SnSi8C (space group P1), neutral Sn self-interstitial, cell size N_atoms = 30 by r2SCAN → largest shift of a host atom 1.198 Å
ordered Mg0.5Zn0.5O (space group P4/nmm), Cu incorporated on the Zn sublattice, site fraction 1/8 by PBEsol+U → net spin moment of the cell 0.999 μB, largest spin moment on one atom 0.685 μB
ordered Mg0.25Zn0.75Cu (space group P4/mmm), Ga incorporated on the Zn sublattice (site 3 of 3), site fraction 1/12 by HSE06 → substitution energy -0.11 eV
Ti3Ga (space group Pmmn), (100) surface, 6.9 Å film by HISS → calculated band gap 0.00 eV
CdIn4Sn4 (space group Cm) by r2SCAN → calculated band gap 0.00 eV
Cd2Hg4S3Se3 (space group Cm), As incorporated on the Se sublattice (site 1 of 3), doped with 16.7% arsenic by HSE06 → calculated gap between filled and empty levels 0.000 eV
CaPb2Te3 (space group P-3m1), (10-10) face, 11.8 Å thick by r²SCAN+SOC (remark: doubtful: it includes the strain energy of another functional's geometry) → surface energy 0.43 J/m2
IrGeSe (space group P-1), neutral Ge on the Ir site, cell size N_atoms = 36 by HSE06 → calculated widest gap near the Fermi level 0.566 eV, calculated gap between filled and empty levels 0.000 eV
MgAgCu2 (space group I-4m2), neutral vacancy on the Cu sublattice (site 2 of 2), 32 atoms per supercell, pure elements as reference by PET-OMat-S (machine-learned potential) → formation energy 0.58 eV
Sc3Te4 (space group Cmmm), Cl incorporated on the Te sublattice (5-fold site), site fraction 1/16 by SG4 (remark: doubtful: it includes the strain energy of another functional's geometry) → substitution energy -0.08 eV
TbFe4Al8 (space group I4/mmm) by PBEsol+DMFT → largest lasting moment of a d shell in the paramagnet 0.944 μB, largest instantaneous moment of a d shell 1.902 μB
L12 ScAl3 (space group Pm-3m), neutral Al vacancy, 32-atom cell by r2SCAN → mean outward shift of the defect site's first shell of neighbours -0.014 Å, largest shift of a host atom 0.029 Å